Calculated properties

formula & space group & case & method & remark & result \\
\hline
trigonal Hf$_{3}$SnSSe$_{7}$ & #156 & neutral vacant Se site (site 3 of 7), 36 atoms/cell & r²SCAN+D3(BJ) & doubtful: the moment doesn't fit the electron count, so bands are partly filled on this k-mesh & net spin magnetization integrated over the cell 1.828 μB; maximum atom-resolved spin moment 0.267 μB \\
MgHg2ZnS4 & P3m1 & Li substituting for Hg (site 2 of 2), 1 in 8 & DFT-LDA & doubtful & net spin magnetization integrated over the cell 0.493 μB; maximum atom-resolved spin moment 0.059 μB \\
tetragonal ZnInAlTe$_{4}$ & #82 & Hf incorporated on the In sublattice, 1/5 substitution & DFT (PBEsol) & - & net spin magnetization integrated over the cell 0.911 μB; maximum atom-resolved spin moment 0.343 μB \\
hexagonal KLiSO$_{4}$ & - & N incorporated on the O sublattice (2-fold site), 1/24 substitution & vdW-DF-cx & - & net spin magnetization integrated over the cell 1 μB; maximum atom-resolved spin moment 0.693 μB \\
tetragonal CrPtPd$_{6}$ & #123 & Ga incorporated on the Pt sublattice, 1/4 substitution & r²SCAN+SOC & doubtful & net spin magnetization integrated over the cell 10.74 μB \\
monoclinic CuBSSe & #9 & Br incorporated on the S sublattice, 1/10 substitution & DFT (PBEsol) & - & net spin magnetization integrated over the cell 1 μB; maximum atom-resolved spin moment 0.182 μB \\
orthorhombic Ga$_{6}$As$_{5}$Sb & #25 & neutral vacant As site (site 2 of 3), 24 atoms/cell & AM05 & doubtful & net spin magnetization integrated over the cell 0.000 μB; maximum atom-resolved spin moment 0.000 μB \\
tetragonal MnPt$_{8}$ & #139 & neutral Mn-on-Pt antisite (next to 1 Mn and 11 Pt), 27 atoms/cell & r2SCAN meta-GGA & doubtful & net spin magnetization integrated over the cell 18.75 μB \\
tetragonal PbTiO3 & P4mm & V substituting for Ti, 1 in 8 & PBEsol+SOC & - & net spin magnetization integrated over the cell 0.995 μB; maximum atom-resolved spin moment 0.858 μB; largest magnitude of the atomic orbital moment μ$_{L}$ 0.035 μB \\
monoclinic Li$_{2}$Cu$_{2}$TeO$_{6}$ & #12 & neutral vacant Cu site, 33 atoms/cell & RS-DDH & - & net spin magnetization integrated over the cell 1 μB; maximum atom-resolved spin moment 0.720 μB \\
monoclinic Ca$_{3}$Mn$_{6}$S$_{2}$I$_{16}$ & #8 & middle dopant–dopant configuration & BEEF-vdW & - & net spin magnetization integrated over the cell 28 μB; maximum atom-resolved spin moment 4.375 μB \\
monoclinic Ga$_{2}$Se$_{3}$ & - & Cd incorporated on the Ga sublattice (site 2 of 2), 1/20 substitution & OFR2 & doubtful: the moment doesn't fit the electron count, so bands are partly filled on this k-mesh & net spin magnetization integrated over the cell 0.757 μB; maximum atom-resolved spin moment 0.205 μB \\
orthorhombic VCu$_{5}$Al$_{2}$ & #47 & neutral Cu-on-vanadium antisite, 32 atoms/cell & r2SCAN meta-GGA & doubtful & net spin magnetization integrated over the cell 1.99 μB \\
tetragonal ordered In$_{0.5}$Ga$_{0.5}$P$_{0.5}$As$_{0.5}$ & #115 & Ge incorporated on the P sublattice (next to 4 In), 1/8 substitution & PBEsol+D3(BJ) & doubtful & net spin magnetization integrated over the cell 0.249 μB; maximum atom-resolved spin moment 0.070 μB \\
MgZn5Te6 & P3m1 & Au substituting for Zn (site 2 of 5), 1 in 15 & TASK & doubtful & net spin magnetization integrated over the cell 0.333 μB; maximum atom-resolved spin moment 0.057 μB \\
orthorhombic InGa$_{2}$N$_{3}$ & #31 & Pb incorporated on the In sublattice, 1/4 substitution & BEEF-vdW & doubtful & net spin magnetization integrated over the cell 0.123 μB; maximum atom-resolved spin moment 0.028 μB \\
trigonal AlBNP & #156 & Zn incorporated on the B sublattice, 1/9 substitution & SCAN & doubtful: the moment doesn't fit the electron count, so bands are partly filled on this k-mesh & net spin magnetization integrated over the cell 0.555 μB; maximum atom-resolved spin moment 0.047 μB \\
orthorhombic ordered Ga$_{0.75}$Al$_{0.25}$P$_{0.75}$As$_{0.25}$ & #25 & neutral vacant Ga site (site 2 of 3), 32 atoms/cell & DFT (PBEsol) & doubtful & net spin magnetization integrated over the cell 0.283 μB; maximum atom-resolved spin moment 0.055 μB \\
tetragonal In$_{5}$Al$_{2}$As$_{7}$ & #119 & Hg incorporated on the In sublattice (site 1 of 3), 1/10 substitution & DFT (PBEsol) & doubtful & net spin magnetization integrated over the cell 0.333 μB; maximum atom-resolved spin moment 0.048 μB \\
triclinic ZnIn$_{2}$S$_{2}$Se$_{2}$ & #1 & As incorporated on the S sublattice (site 2 of 2), 1/10 substitution & DFT (PBEsol) & - & net spin magnetization integrated over the cell 1 μB; maximum atom-resolved spin moment 0.324 μB \\
hexagonal BN & #187 & Au incorporated on the B sublattice (site 1 of 2), 12.5% Au doping & r2SCAN meta-GGA & doubtful & net spin magnetization integrated over the cell 0.389 μB; maximum atom-resolved spin moment 0.080 μB \\
wurtzite MgSe & #186 & Zr incorporated on the Mg sublattice, 1/36 substitution & r²SCAN+D3(BJ) & - & net spin magnetization integrated over the cell 2 μB; maximum atom-resolved spin moment 1.209 μB \\
cubic perovskite CsCaH$_{3}$ & - & neutral vacant H site, 40 atoms/cell & AM05 & doubtful & net spin magnetization integrated over the cell 0.000 μB; maximum atom-resolved spin moment 0.000 μB \\
γ-GaSe & #160 & vanadium incorporated on the Ga sublattice (site 2 of 2), 12.5% V doping & r²SCAN+rVV10 & - & net spin magnetization integrated over the cell 2 μB; maximum atom-resolved spin moment 1.919 μB \\
tetragonal YInAl$_{2}$N$_{4}$ & #82 & neutral vacant In site, 40 atoms/cell & r²SCAN+SOC & - & net spin magnetization integrated over the cell 3 μB; maximum atom-resolved spin moment 0.430 μB; largest magnitude of the atomic orbital moment μ$_{L}$ 0.000 μB \\
orthorhombic Ba$_{5}$Pd$_{2}$Sn & #69 & neutral interstitial H atom, 32 atoms/cell & r2SCAN meta-GGA & doubtful: the moment doesn't fit the electron count, so bands are partly filled on this k-mesh & net spin magnetization integrated over the cell 1.681 μB; maximum atom-resolved spin moment 0.061 μB \\
GaAl6P4As3 & Imm2 & Si substituting for P (site 2 of 2), 1 in 8 & r²SCAN-L & doubtful: the run may have ended in a false, metastable or unconverged electronic or spin state & net spin magnetization integrated over the cell 0.261 μB; maximum atom-resolved spin moment 0.038 μB \\
monoclinic NiPSe$_{3}$ & #12 & Ge incorporated on the P sublattice, 1/6 substitution & vdW-DF-cx & not the ground state; doubtful: the moment doesn't fit the electron count, so bands are partly filled on this k-mesh & net spin magnetization integrated over the cell 8.235 μB; maximum atom-resolved spin moment 0.894 μB \\
YScAs2O8 & I-4m2 & neutral As vacancy (site 2 of 2), 36-atom cell & HLE17 & - & net spin magnetization integrated over the cell 1.032 μB; maximum atom-resolved spin moment 0.269 μB \\
Mn5NiS8 & I-4m2 & Cu substituting for Mn (4-fold site), 1 in 10 & HISS & - & net spin magnetization integrated over the cell 22 μB; maximum atom-resolved spin moment 4.033 μB \\
Ruddlesden–Popper Sr$_{3}$Ti$_{2}$O$_{7}$ & #139 & Mn incorporated on the Ti sublattice, 1/8 substitution & r2SCAN meta-GGA & - & net spin magnetization integrated over the cell 3 μB; maximum atom-resolved spin moment 2.593 μB \\
cubic KBaCoH$_{6}$ & #216 & neutral vacant H site, 36 atoms/cell & r²SCAN+rVV10 & - & net spin magnetization integrated over the cell 1 μB; maximum atom-resolved spin moment 0.588 μB \\